DFT results

formula	space group	system	method	remark	formation energy for E_F in the middle of the band gap [eV]
ScAu3O6	P-1	Hf incorporated on the Sc sublattice, equilibrated with the crystal's decomposition phases	r²SCAN with HSE06 band edges	further charges may be stable	0.75
Ta2SnO6	C2/c	W incorporated on the Ta sublattice, growth conditions giving the lowest defect formation energy	r²SCAN with HSE06 band edges	-	0.13
Sr7HfB6O18	R-3	Al incorporated on the Hf sublattice, growth conditions giving the lowest defect formation energy	r²SCAN with HSE06 band edges	further charges may be stable	-0.62
karrooite (magnesium dititanate)	-	Al incorporated on the Ti sublattice, growth conditions giving the lowest defect formation energy	r²SCAN with HSE06 band edges	-	1.03
La4SiO8	Pnma	N incorporated on the O sublattice, 4c site (0.34, 0.25, 0.76), most favorable growth conditions for this defect	r²SCAN with HSE06 band edges	-	0.96
Ta7BiO19	P-6c2	W incorporated on the Ta sublattice, 2c site (1/3, 2/3, 0), most favorable growth conditions for the defect	r²SCAN with HSE06 band edges	-	-0.45
Sr2V2O7	C2/m	Mo on V's site, in the growth that favours it most	r²SCAN with HSE06 band edges	-	0.63
ordered Hg0.75Zn0.25S	P-43m	Hg self-interstitial, growth conditions giving the lowest defect formation energy	r²SCAN+rVV10 with HSE06 band edges	further charges may be stable	0.55